{"compound": "Ba3SrV2O8", "space_group": "Amm2", "method": "PBEsol", "magnetic moment [Bohr magnetons per atom]": 0.11}
{"compound": "La4Pt3Au", "space_group": "Pm-3m", "system": "neutral Au antisite on the La site (AuLa) (next to 2 Au and 4 Pt), 32-atom supercell, referenced to the pure elements", "method": "PBEsol", "remark": "doubtful", "formation energy [eV]": 2.39}
{"compound": "Ti4WAl2C3", "space_group": "R3m", "method": "r2SCAN", "D(E) averaged from about 0.4 eV below to about 0.4 eV above EF [states/eV per atom]": 0.331}
{"compound": "Ca3AuIn3Ge2", "space_group": "P-62m", "method": "optB88-vdW", "remark": "doubtful: it includes the strain energy of another functional's geometry", "formation energy from the elements [eV/atom]": -0.61}
{"compound": "Cu2Te2O5Cl2", "space_group": "P-4", "system": "Br-on-Cl substitution (BrCl), 1 in every 8 substituted", "method": "SevenNet-l3i5 (machine-learned potential)", "remark": "not the ground state", "substitution energy E_sub [eV]": 0.27}
{"compound": "NiAs-type aluminium arsenide", "space_group": "P63/mmc", "method": "PBEsol", "D(E) averaged from about 0.4 eV below to about 0.4 eV above EF [states/eV per atom]": 0.231}
{"compound": "FeNi3B2", "space_group": "Fmm2", "method": "PET-OMat-S (machine-learned potential)", "bulk elastic modulus [GPa]": 246}
{"compound": "Mn5Fe", "system": "(010) film, about 11 Å thick, with V for the outermost Mn", "method": "PBEsol", "work function Φ [eV]": 5.10}
{"compound": "Ba2ZnIn3Ga4", "space_group": "P-4m2", "method": "r2SCAN+SOC", "D(E) averaged from about 0.4 eV below to about 0.4 eV above EF [states/eV per atom]": 0.308}
{"compound": "SnF3", "space_group": "Fm-3m", "system": "Si-on-Sn substitution (SiSn) (site 2 of 2), 1 in every 8 substituted", "method": "LDA", "remark": "doubtful: it includes the strain energy of another functional's geometry", "substitution energy E_sub [eV]": 0.88}
{"compound": "Bi2InS4Cl", "space_group": "C2/m", "method": "HSE06", "remark": "doubtful: it relaxed to a cell whose proportions differ from the given one's by over 8%", "calculated minimum vertical band gap [eV]": 2.726}
{"compound": "CdZnSeTe", "space_group": "Cc", "system": "(010) surface plane, 8.6 Å thick film", "method": "HSE06", "surface formation energy [J/m2]": 0.27}
{"compound": "La2Pt8Cu2Al3Ga", "space_group": "Pm", "method": "r2SCAN", "D(E) averaged from about 0.4 eV below to about 0.4 eV above EF [states/eV per atom]": 0.393, "energy of mixing ΔE_mix (reference states: LaPt4CuAl2 and LaPt4CuGa2, both in space group R-3m) [meV/atom]": -0.794}
{"compound": "CoNi2Al2", "space_group": "I4/mmm", "system": "(001) surface plane, 7.2 Å thick film", "method": "HISS", "D(E) averaged from about 0.2 eV below to about 0.2 eV above EF [states/eV per atom]": 0.370}
{"compound": "TiNi9Sb2", "space_group": "P4/mmm", "system": "neutral Ni vacancy (site 3 of 4), 48-atom cell", "method": "r2SCAN", "D(E) averaged from about 0.4 eV below to about 0.4 eV above EF [states/eV per atom]": 0.638}
{"compound": "Y2ZnAl", "space_group": "P4/mmm", "method": "N12", "D(E) averaged from about 0.2 eV below to about 0.2 eV above EF [states/eV per atom]": 0.620, "Fermi velocity averaged over the Fermi surface [10⁵ m/s]": 3.473}
{"compound": "CsAu3S2", "space_group": "P-3m1", "system": "Cl-on-S substitution (ClS), 1 in every 12 substituted", "method": "LDA", "total spin magnetic moment of the cell [μB]": 0.987, "largest atomic spin magnetic moment [μB]": 0.207}
{"compound": "Ba2Si", "space_group": "Pnma", "system": "(001) surface, 10.0 Å film", "method": "vdW-DF3-opt1", "surface formation energy [J/m2]": 0.54}
{"compound": "NbV4In", "space_group": "F-43m", "system": "neutral vanadium antisite on the Nb site, 24-atom supercell, referenced to the pure elements", "method": "r2SCAN", "formation energy [eV]": 0.69}
{"compound": "ordered Ba0.5Sr0.5Te", "space_group": "R-3m", "system": "neutral native Ba interstitial (Ba_i), cell size N_atoms = 28", "method": "HSE06", "calculated max. energy gap near EF [eV]": 2.303, "calculated energy separation between the highest filled and lowest empty states [eV]": 0.000}
{"compound": "TaNb5Ru6", "space_group": "Immm", "system": "(010) surface plane, 10.3 Å thick film", "method": "r2SCAN+SOC", "work function Φ [eV]": 4.05}
{"compound": "Sc2V3O8", "space_group": "C2/m", "method": "SevenNet-0 (machine-learned potential)", "GH [GPa]": 37.69, "VRH Young's modulus [GPa]": 104.6, "Hill-averaged Poisson ratio": 0.387, "longitudinal acoustic velocity (polycrystalline average) [km s⁻¹]": 7.036, "polycrystalline transverse sound velocity [km s⁻¹]": 3.017, "elastic Debye temperature θD [K]": 450.5}
{"compound": "YScO4", "space_group": "Cm", "system": "(010) surface, 8.9 Å film", "method": "HSE06", "conduction band minimum below the vacuum level [eV]": 1.16}
{"compound": "NiAg2Cu5", "space_group": "Pmmm", "system": "Pt-on-Cu substitution (PtCu) (next to 2 Ag and 10 Cu), 1 in every 20 substituted", "method": "PBEsol", "substitution energy E_sub [eV]": -0.73}
{"compound": "IrRh2In4", "space_group": "R-3m", "system": "(10-11) surface plane, 3.8 Å thick film", "method": "PBEsol", "work function Φ [eV]": 3.83}
{"compound": "Cu6SnWSe8", "space_group": "I-4m2", "method": "B1WC", "calculated max. energy gap near EF [eV]": 0.944, "calculated energy separation between the highest filled and lowest empty states [eV]": 0.944}
{"compound": "Hf2Nb2Zn", "space_group": "I4/mmm", "method": "HSE06", "D(E) averaged from about 0.2 eV below to about 0.2 eV above EF [states/eV per atom]": 0.748}
{"compound": "HgGeTe", "space_group": "P3m1", "system": "Ga-on-Hg substitution (GaHg), with 16.7% gallium", "method": "LDA", "D(E) averaged from about 0.4 eV below to about 0.4 eV above EF [states/eV per atom]": 0.334}
{"compound": "Sc3S4", "space_group": "Cmmm", "method": "BEEF-vdW", "formation energy from the elements [eV/atom]": -2.01}
{"compound": "Mo3Ag", "space_group": "Cmmm", "system": "(010) surface plane, 6.5 Å thick film", "method": "HSE06", "remark": "doubtful: it includes the strain energy of another functional's geometry", "surface formation energy [J/m2]": 2.32}
{"compound": "Ru4Ir5", "space_group": "I4/mmm", "system": "(110) surface plane, 11.4 Å thick film", "method": "HSE06", "remark": "doubtful: it includes the strain energy of another functional's geometry", "surface formation energy [J/m2]": 3.71}
{"compound": "CuAl2-type Ta2Ni", "space_group": "I4/mcm", "system": "Ru-on-Ni substitution (RuNi), 1 in every 8 substituted", "method": "r2SCAN+rVV10", "D(E) averaged from about 0.4 eV below to about 0.4 eV above EF [states/eV per atom]": 0.828}